| Compound | Space group | Theory | Remark | Highest-frequency Γ mode without LO–TO splitting [cm⁻¹] |
|---|---|---|---|---|
| BeHgCuSe3 | Imm2 | PET-OMat-S (machine-learned potential) | without LO-TO splitting | 473 |
| monoclinic La<sub>5</sub>Nb<sub>2</sub>O<sub>12</sub> | C2/m, monoclinic | MACE-MPA-0 (machine-learned potential) | without LO-TO splitting | 615 |